Calculated properties

Task: estimate the r²SCAN on r²SCAN+rVV10 geometries result for a free-standing (111) film of 2 cation layers cut from monoclinic (P21/c) HfO2 (with 4 × (O replaced by 2 F) on each face per 49 Å² cell) (remark: not checked against measurements; it may have no barrier to the lower form; only metastable).
Answer: surface energy (mean of both faces, relative to the crystal and free HF and H2O at 0 K) -0.82 J/m2, energy relative to the bulk monoclinic (P21/c) phase and free HF and H2O at 0 K -623.4 meV per cation, energy change from the bare film (per O replaced by 2 F, taking up HF and giving off H2O, negative if favorable) -1.728 eV and magnitude of the difference between its faces' vacuum levels 0.00 eV